DFT results

MgV2O6 (C2/m, #12), Va_O^{×} center (5-fold site), 27-atom cell, chemical potentials of the pure elements | PBEsol (remark: doubtful: it includes the strain energy of another functional's geometry) | formation energy 4.74 eV
GeIn2Te4, neutral Ge vacancy in a sheet, 28-atom cell, from the pure elements | PBEsol | formation energy 0.98 eV
wurtzite BP, B_P^{×} center, P-rich limit, 36-atom supercell | MACE-MPA-0 (machine-learned potential) | formation energy 3.06 eV
NbS2, neutral Nb vacancy in a sheet, 36-atom cell, S-rich | PET-OMat-S (machine-learned potential) | formation energy 2.41 eV
NbSnS4 (P3m1, #156), Sn_i^{×} center, 24-atom cell, chemical potentials of the pure elements | r²SCAN+rVV10 (remark: doubtful: it includes the strain energy of another functional's geometry) | formation energy 0.66 eV
ScZnInO4 (R3m), neutral Zn-on-In antisite, 28-atom cell, from the pure elements | PBEsol | formation energy 2.76 eV
SiGe7 (P-42m), neutral Ge-on-Si antisite, under -1.5% of biaxial strain in the (001) plane, 32-atom cell, Ge-rich | PBEsol (remark: doubtful: it includes the strain energy of another functional's geometry) | formation energy 0.05 eV
Hf2W2C3 (R-3m, #166), Va_C^{×} center (next to 3 Hf and 3 W), 28-atom cell, chemical potentials of the pure elements | SevenNet-0 (machine-learned potential) | formation energy 0.92 eV
In4Ga3As7 (P1, #1), Va_As^{×} center (next to 2 Ga and 2 In), 28-atom cell, chemical potentials of the pure elements | MACE-MPA-0 (machine-learned potential) | formation energy 2.13 eV
WMo3Se2Te6, neutral W-on-Te antisite (site 5 of 6) in a sheet, 24-atom cell, from the pure elements | vdW-DF-C09 (remark: doubtful: it includes the strain energy of another functional's geometry) | formation energy 4.13 eV
HfTiSn2S8 (P3m1), neutral S-on-Sn antisite (site 2 of 2), 36-atom cell, from the pure elements | LDA (remark: doubtful: it includes the strain energy of another functional's geometry) | formation energy 1.98 eV
Co2Ni2SiGe (Pm, #6), Co_Ge^{×} center (next to 6 Co and 4 Ni), 24-atom cell, chemical potentials of the pure elements | MACE-MPA-0 (machine-learned potential) | formation energy 1.34 eV